Within DD-r2SCAN, Fe in an interstitial position in α-quartz SiO2 (M_tot = 4 μ_B at q = +2, M_tot = 3 μ_B at q = +1) is found to have a ΔQ in the one-dimensional configuration coordinate diagram (+2/+1) of 7.34 amu^½ Å and a maximum ionic displacement between the +2 and +1 charge states of 0.78 Å.
Within DD-r2SCAN, the H-C pair (H_i–C_Si) in beta-Si3N4 (μ_tot(q = 0) = 1 μB, μ_tot(q = -1) = 0 μB, q = 0 in a metastable atomic configuration) (remark: it has rearranged away from the named sites; one charge is never the lowest (negative U)) is found to have a ΔQ in the one-dimensional configuration coordinate diagram (0/-1) of 1.03 amu^½ Å and a maximum ionic displacement between the 0 and -1 charge states of 0.11 Å.
Substitutional N in Si (M_tot = 1 μ_B at q = 0, M_tot = 0 μ_B at q = -1) was studied in HSE06 hybrid DFT, where its ΔQ in the one-dimensional configuration coordinate diagram (0/-1) equals 1.99 amu^½ Å and its maximum ionic displacement between the 0 and -1 charge states equals 0.27 Å.
Na on Hf's site in monoclinic HfO2 in P21/c (net spin 2 μB at charge +1 and 1 μB at charge 0) was studied in HISS (remark: the same atoms are lower as another defect), where its ΔQ in the one-dimensional configuration coordinate diagram (+1/0) equals 4.99 amu^½ Å and its maximum ionic displacement between the +1 and 0 charge states equals 0.60 Å.
Ge on N's site in wurtzite GaN in P63mc (net spin 2 μB at charge +1 and 1 μB at charge 0) was studied in r2SCAN meta-GGA, where its ΔQ in the one-dimensional configuration coordinate diagram (+1/0) equals 1.61 amu^½ Å and its maximum ionic displacement between the +1 and 0 charge states equals 0.10 Å.
Within r2SCAN meta-GGA, a Pd-for-Si substitution in 4H-SiC in P6_3mc (hexagonal Si site, spin moment 1 μB in charge state +1 and 2 μB in charge state 0) is found to have a ΔQ in the one-dimensional configuration coordinate diagram (+1/0) of 0.69 amu^½ Å and a maximum ionic displacement between the +1 and 0 charge states of 0.07 Å.